First-principles data

formula & system & functional & remark & ionization rate constant K$_{iz}$ for Maxwellian electrons at T$_e$ = 2 eV [m³/s] & ionization rate constant K$_{iz}$ for Maxwellian electrons at T$_e$ = 3 eV [m³/s] & ionization rate constant K$_{iz}$ for Maxwellian electrons at T$_e$ = 5 eV [m³/s] & ionization rate constant K$_{iz}$ for Maxwellian electrons at T$_e$ = 10 eV [m³/s] \\
\hline
gaseous WCpH2 & name: (cyclopentadienyl)dihydridotungsten & binary-encounter-Bethe (BEB) theory on Hartree-Fock orbitals with an ωB97M-V threshold & not checked against measurements; Hartree-Fock's electronic state may differ from DFT's; a ground state's spin is unsure & 7.8e-16 & 5.1e-15 & 2.8e-14 & 1.3e-13 \\
gaseous CuCp(N2) & name: (cyclopentadienyl)(dinitrogen)copper & binary-encounter-Bethe (BEB) theory on Hartree-Fock orbitals with an ωB97M-V threshold & not checked against measurements; Hartree-Fock's electronic state may differ from DFT's & 9.3e-16 & 4.9e-15 & 2.4e-14 & 1.1e-13 \\
gaseous Sr(C5Me5) & name: (pentamethylcyclopentadienyl)strontium & binary-encounter-Bethe (BEB) theory on Hartree-Fock orbitals with an ωB97M-V threshold & not checked against measurements & 9.3e-15 & 2.9e-14 & 8.9e-14 & 2.8e-13 \\
gaseous CH2Br2 & name: dibromomethane & binary-encounter-Bethe (BEB) theory on Hartree-Fock orbitals with an ωB97M-V threshold & not checked against measurements & 2.9e-16 & 2.5e-15 & 1.6e-14 & 8e-14 \\
gaseous Pd(OAc) & name: (acetato)palladium & binary-encounter-Bethe (BEB) theory on Hartree-Fock orbitals with an ωB97M-V threshold & not checked against measurements; its ionization threshold is unsure; Hartree-Fock's electronic state may differ from DFT's & 2.4e-16 & 2.1e-15 & 1.4e-14 & 7.8e-14 \\
gaseous Mo(MeCp)2 & name: bis(methylcyclopentadienyl)molybdenum & binary-encounter-Bethe (BEB) theory on Hartree-Fock orbitals with an ωB97M-V threshold & not checked against measurements; Hartree-Fock's electronic state may differ from DFT's & 2.3e-15 & 1.2e-14 & 5.7e-14 & 2.5e-13 \\
gaseous HfEt(NMe2)3 & name: tris(dimethylamido)(ethyl)hafnium & binary-encounter-Bethe (BEB) theory on Hartree-Fock orbitals with an ωB97M-V threshold & not checked against measurements; Hartree-Fock's electronic state may differ from DFT's & 1.1e-15 & 7.3e-15 & 4.4e-14 & 2.3e-13 \\
gaseous TiH2Cl & name: chlorodihydridotitanium & binary-encounter-Bethe (BEB) theory on Hartree-Fock orbitals with an ωB97M-V threshold & not checked against measurements; Hartree-Fock's electronic state may differ from DFT's & 3.1e-16 & 2.3e-15 & 1.4e-14 & 6.4e-14 \\